Simulation summary

Calculations on P vacancy point defect near the junction of InP(001) and In0.5Ga0.5As lattice-coherent with it in the plane (8.2 Å into the InP from interface 1, site bonded to 4 In) with TASK (remark: one site in one model; shallow levels aren't counted) yield a stable charge with the Fermi level at the VBM of In0.5Ga0.5As of 1 e and a stable charge with the Fermi level at the CBM of In0.5Ga0.5As of -1 e.

With LAK on r2SCAN geometries, we obtain for rhombohedral (R3m) InGaZnO4 in which 4% of the Zn is replaced by W ([W] = 4.9×10²⁰ cm⁻³) (Ga, Zn in separate layers, ordered array of neutral dopants, undoped-host r2SCAN cell, site point group 3m, SOC off) (remark: not checked against measurements) a magnetic moment per dopant of 2.02 μB, a magnetic moment on W of 1.54 μB and a magnetic moment on W's neighbors of 0.12 μB.

Calculations on the V_O-Mg_Ti associate in antiferrodistortive STO (charge 0, on the O site with 2 Ti at 1.96 Å and 4 Sr at 2.76 Å) with r2SCAN (remark: such values missed their lab check, which had only other elements) yield an initial-state Sr 3d binding-energy shift from the perfect crystal (mean over 3 atoms 3.0 Å from the defect's centre, the lower in value of 2 sorts there) of -0.14 eV, an initial-state Sr 3d binding-energy shift from the perfect crystal (one atom 3.0 Å from the defect's centre, the higher in value of 2 sorts there) of -0.09 eV, an initial-state Ti 2p binding-energy shift from the perfect crystal (one atom 3.1 Å from the defect's centre) of -0.42 eV, an initial-state Ti 2p binding-energy shift from the perfect crystal (mean over 2 atoms 3.9 Å from the defect's centre) of -0.22 eV, an initial-state Sr 3d binding-energy shift from the perfect crystal (one atom 3.9 Å from the defect's centre) of 0.18 eV and an initial-state Ti 2p binding-energy shift from the perfect crystal (one atom 4.8 Å from the defect's centre) of -0.22 eV.

Calculations on Mo/Pt(111) (single adatom, 1.5% biaxial tensile strain) with PBEsol yield an energy change on exchange with a surface atom of -1.341 eV.

Calculations on a self-supporting film (orientation (111), thickness 2.4 nm) of intermetallic Al2Sc (Fd-3m) (21 atomic planes, both surfaces ending in Al 1.64 Å above the adjacent Sc plane as cut, current in the [10-1] direction at 300 K, from atomic-sphere projections) with r2SCAN yield a share of the ballistic conductance (layer 1 from the top, Al) of 2.9 %, a share of the ballistic conductance (layer 2 from the top, Sc) of 8.1 %, a share of the ballistic conductance (layer 3 from the top, Al) of 0.6 %, a share of the ballistic conductance (layer 4 from the top, Sc) of 8.9 %, a share of the ballistic conductance (layer 5 from the top, Al) of 2.0 % and a share of the ballistic conductance (layer 6 from the top, Sc) of 7.6 %.

Calculations on the reaction N2H4* → NH2NH* + H* on Rh(211) precovered with 1.7 hfac per nm² (1.78 nm² cell, hfac: hexafluoroacetylacetonate) with rev-vdW-DF2 (remark: this method missed its lab check on clean surfaces' barriers; the layer has a lower arrangement that the search missed; the barrier may be too high, as the path starts above the reactants' lowest state; the layer rearranges into a higher form than its reference, and a lower one may exist; the search may have missed a lower arrangement of the layer; the clean surface's cell may differ in width) yield an energy of the transition state less that on the clean surface, both relative to the gas of -0.02 eV.

With RPBE on r2SCAN geometries, we obtain for Ag diffusing by the vacancy mechanism in W (tungsten) (Pm-3n) (occupying the W lattice site, associated with a missing W atom) (remark: the same calculation in r2SCAN missed its lab check on differences between solutes) an activation energy of diffusion with equilibrium vacancies of 6.01 eV and an activation energy of diffusion at a fixed vacancy concentration of 2.54 eV.

Calculations on the reaction CH3* → CH2* + H* on Si-terminated IrSi(011) (axes b < a < c) precovered with 8.9 CH3 per nm² (surface cell area 1.57 nm²) with r2SCAN+rVV10//rev-vdW-DF2 (remark: the same calculation in rev-vdW-DF2 missed its lab check on clean surfaces' barriers; the layer has a lower arrangement that the search missed) yield an activation barrier from the adsorbed reactant of 0.44 eV, a reverse activation barrier from the separately adsorbed products of 1.04 eV and an energy of the transition state less that on the clean surface, both relative to the gas of 0.64 eV.

With r2SCAN, we obtain for V_As near the Al0.25Ga0.75As/GaAs(001) interface, with the Al0.25Ga0.75As pseudomorphic (0.7 Å into the GaAs from interface 1, at a site bonded to 4 Ga, Fermi level at the VBM of GaAs, against grey As) (remark: one site in one model; not checked against measurements) a formation energy (charge +3) of 3.85 eV, a formation energy (charge +2) of 3.67 eV, a formation energy (charge +1) of 3.27 eV, a formation energy (charge 0) of 3.75 eV and a formation energy (charge -1) of 4.16 eV.

Calculations on an O atom (bonded to 3 In; 2.72 Å from the defect) at interstitial H (charge -1; as H on metal; nearest metals Zn at 1.7 Å, Zn at 1.8 Å, Zn at 2.8 Å, Zn at 3.0 Å and In at 3.0 Å) in a-InGaZnO (In:Ga:Zn = 1:1:2) with r2SCAN (remark: not checked against measurements; a learned potential made the glass; usually not the lowest form at this charge; without the cell's charged background, about 0.2 eV higher per unit of positive charge; with the core hole its sign may differ) yield an initial-state O 1s binding-energy shift (relative to its element's mean in the defect-free film) of -0.21 eV and an initial-state O 1s binding-energy shift (relative to the same atom without the defect) of -0.10 eV.

With r2SCAN, we obtain for a Ga atom (bonded to 4 O; 2.84 Å from the defect) at an O vacancy (charge +2; the missing O was bonded to 3 Ga; nearest metals Ga at 2.4 Å, Ga at 2.7 Å, Ga at 2.8 Å, Ga at 3.0 Å and Ga at 3.0 Å) in Ga2O3 in the amorphous phase (remark: not checked against measurements; a learned potential made the glass; without the cell's charged background, about 0.2 eV higher per unit of positive charge; with the core hole its sign may differ) an initial-state Ga 1s binding-energy shift (relative to its element's mean in the defect-free film) of -0.01 eV and an initial-state Ga 1s binding-energy shift (relative to the same atom without the defect) of 0.26 eV.

With rev-vdW-DF2, we obtain for the reaction SiF* → F* + Si* on Si-terminated tetragonal WSi2(112) precovered with 16.9 Si per nm² (1.24 nm² cell) (remark: this method missed its lab check on clean surfaces' barriers; the layer has a lower arrangement that the search missed; the surface itself rearranges; counts from the reactant's rearranged layer) an energy of the transition state less that on the clean surface, both relative to the gas of 0.08 eV.